Calculated properties

DFT (PBEsol) run on Ge(100)-(2×1), with one OH and one H on each dimer, and every OH on the same side of the row, band of the C-C stretch of CH3 bonded to C (mixed with the N-C stretch of CH3 bonded to N; the higher in wavenumber of 2 such; one mode per cell) at the reacting site after the step O-H* + Hf(NEtMe)4 → O-Hf(NEtMe)3* + HNEtMe, 1.3 nm² cell (remark: not checked against measurements; the product may have lower forms; rough, from few k-points) finished: in-plane infrared intensity Ix + Iy per cell = 40 km/mol
r²SCAN+rVV10 run on clean Si0.75Ge0.25(001)-2×1, band of the bend of SiH bonded to two Cl and Si (the higher in wavenumber of 2 such; one mode per cell) at the reacting site after the step SiH2Cl2(g) → SiHCl2* + H* (at the two atoms of one dimer (bare Si and bare Si)), 2.4 nm² supercell (remark: not checked against measurements; this method's intensities are noisy on Si and Ge, and weak ones by twofold or more; the product may have lower forms) finished: infrared intensity per cell for polarization perpendicular to the surface = 0.1 km/mol
r²SCAN+rVV10 run on hydroxylated (111) surface of bixbyite In2O3 with a bridging OH density of 3.4 nm⁻², band of the Hf-O stretch of OH bonded to Hf and In (mixed with the In-O stretch of OH bonded to Hf and In; skeletal bend at In bonded to six O; one mode per cell) at the reacting site after the step O-H* + HfCl4 → O-HfCl3* + HCl, 1.8 nm² supercell (remark: not checked against measurements; the product may have lower forms) finished: infrared intensity per cell for polarization perpendicular to the surface = 6.8 km/mol
rev-vdW-DF2 run on bare Ru(0001), band of the rock of CH3 bonded to Ru and Si (mixed with the rock of CH3 bonded to Si; the 3rd highest in wavenumber of 3 such; 3 modes per cell) at the reacting site before the step Cl* + SiMe3* → SiMe3Cl (earlier: SiMe3Cl dissociates at its bond to Cl), 1.0 nm² cell (remark: not checked against measurements) finished: infrared intensity per cell for polarization perpendicular to the surface = 2.3 km/mol